DFT results

crystal  system  method  isotropic hyperfine parameter A_iso of ¹⁴N [MHz]  dipolar hyperfine coupling T of ¹⁴N (A∥ = A_iso + 2T) [MHz]  ¹⁴N NQCC [MHz]  spin density integrated over the atom's Voronoi cell [electrons]
wurtzite aluminium nitride  Mg_Al–Ti_Al pair, charge -1, spin 1/2, about Cs symmetry, nucleus: N with 2 Al at 1.84 Å, 1 Ti at 1.90 Å and 1 Mg at 2.07 Å, 1.9 Å from the atom with the most spin  PBEsol on HSE06 geometries  -3.08  -0.45  -0.75  -0.007